{"compound": "4H-silicon carbide", "space_group": "P6₃mc", "system": "Sn_C center, Wyckoff 2b site, 4-fold coordinated by Si, mean neighbour distance 1.88 Å", "method": "DD-RSH-CAM", "q_min (lowest stable charge state) [e]": 0.00}
{"compound": "GaN (gallium nitride)", "system": "Pdᵢ center", "method": "r²SCAN with HSE06 band edges", "remark": "a lower state may be missing; a further charge may be stable", "q_min (lowest stable charge state) [e]": 0.00}
{"compound": "zincblende boron phosphide", "space_group": "F-43m", "system": "Wᵢ center", "method": "HSE06", "remark": "a lower state may be missing; this method missed its lab check", "q_min (lowest stable charge state) [e]": 0.00}
{"compound": "alpha-tin monoxide", "system": "Zr_Sn center", "method": "HSE06", "remark": "a further charge may be stable; this method missed its lab check", "q_min (lowest stable charge state) [e]": 0.00}